Simulation summary

| formula | space group | theory | result |
|---|---|---|---|
| orthorhombic CaCrPa₂O₈ | No. 65 | r2SCAN | magnitude of the spin contribution to the chromium magnetic moment in the presence of SOC 1.70 μB |
| Ca2NpO4 | Pbam | r2SCAN | magnitude of the spin contribution to the neptunium magnetic moment in the presence of SOC 2.41 μB |
| monoclinic PbCu₂F₆ | No. 12 | r2SCAN | magnitude of the spin contribution to the copper magnetic moment in the presence of SOC 0.77 μB |
| RbTlUCl6 | P-31c | r2SCAN+U | magnitude of the spin contribution to the uranium magnetic moment in the presence of SOC 1.78 μB; total spin magnetic moment with spin-orbit coupling 1.90 μB per formula unit |
| Na2TlCu2Cl6 | P-1 | r2SCAN+rVV10 | magnitude of the spin contribution to the copper magnetic moment in the presence of SOC 0.33 μB; total spin magnetic moment with spin-orbit coupling 0.99 μB per formula unit |
| Ni2Te3O7(SeO3) | Pnma | r2SCAN+U | magnitude of the spin contribution to the nickel magnetic moment in the presence of SOC 1.70 μB |
| Ra2GdMoO6 | I4/mmm | r2SCAN+U | magnitude of the spin contribution to the gadolinium magnetic moment in the presence of SOC 6.80 μB; magnitude of the spin contribution to the molybdenum magnetic moment in the presence of SOC 0.52 μB |
| Fr2LiMn3F12 | R-3 | r2SCAN+U | magnitude of the spin contribution to the manganese magnetic moment in the presence of SOC 3.27 μB; total spin magnetic moment with spin-orbit coupling 12.00 μB per formula unit |